Sc2MoSi2 in P4/mbm was studied in DFT-PBEsol, where its formation energy per atom equals -0.72 eV/atom.
GaAl<sub>2</sub>B<sub>2</sub>P<sub>3</sub>N<sub>2</sub> in Imm2 was studied in DFT-r2SCAN, where its average P nearest-neighbor distance equals 1.950 Å.
Within DFT (LDA), LaRh<sub>2</sub>SbAs (100) in P4/nmm (4.4 Å thick) is found to have a WF of 4.09 eV.
V<sub>4</sub>Rh in C2/m was studied in DFT-HSE06, where its calculated energy band gap equals 0.00 eV.
The (001) surface of Al2VO5 in Cmcm (4.8 Å film) was studied in DFT-r2SCAN, where its E<sub>vac</sub> − E<sub>VBM</sub> equals 4.09 eV.
CaZn<sub>2</sub>Sb<sub>2</sub> (010) in Amm2 (12.9 Å thick) was studied in DFT-PBEsol, where its γ<sub>surf</sub> equals 0.56 J m⁻².
InLaGa in P-62m was studied in PET-OMAD-S (machine-learned potential), where its bulk modulus B equals 61 GPa.
Ta<sub>4</sub>NiP (101) in P4/mcc (7.6 Å thick) was studied in optB86b-vdW, where its average DOS within approximately ±0.2 eV of the Fermi level equals 0.945 states/eV per atom.
A freestanding sheet of Sb<sub>2</sub>STe<sub>2</sub> in R-3m (2 ML) was studied in r²SCAN+D3(BJ), where its electron affinity (EA) equals 4.23 eV.
Pt substituting for Ag (12-fold site) in Ag3Cu4 in I4/mmm (1 in 15) was studied in DFT-PBEsol, where its substitutional energy equals -0.05 eV.
Within DFT-HSE06, Mn<sub>2</sub>Rh<sub>3</sub>Ge (010) in Cmmm (6.4 Å thick) is found to have a WF of 4.55 eV.
Co<sub>2</sub>Cu<sub>2</sub>Al (10-11) in R-3m (4.4 Å thick) was studied in DFT-PBEsol, where its mean nearest-neighbour distance equals 2.368 Å, its distance between the top and bottom atomic planes of the slab equals 3.614 Å and its minimum nearest-neighbour distance equals 2.296 Å.
Substitutional arsenic on the sulfur site (AsS) (next to 4 Zn) in HgZn<sub>2</sub>S<sub>2</sub>Se in R3m (site fraction 1/8) was studied in r²SCAN+rVV10 (remark: doubtful: the moment doesn't fit the electron count, so bands are partly filled on this k-mesh), where its total magnetic moment per cell equals 0.553 Bohr magnetons and its maximum atom-resolved spin moment equals 0.072 Bohr magnetons.
Within DFT-PBEsol, substitutional chromium on the magnesium site (CrMg) in zinc-blende MgSe in F-43m (site fraction 1/27) is found to have a total magnetic moment per cell of 4 Bohr magnetons and a maximum atom-resolved spin moment of 3.470 Bohr magnetons.
Within vdW-DF2, the (100) surface of Mg2CdZnO4 in I-42m (4.7 Å film) (remark: doubtful: it includes the strain energy of another functional's geometry) is found to have a γ<sub>surf</sub> of 2.16 J m⁻².
A neutral silicon vacancy (VSi) (next to 2 Ge and 2 Si) in Si<sub>4</sub>Ge<sub>3</sub>Sn in Cmm2 (32-site supercell, all Δμ = 0 relative to the elemental phases) was studied in rev-vdW-DF2 (remark: doubtful: it includes the strain energy of another functional's geometry), where its ΔE<sub>f</sub> equals 1.96 eV.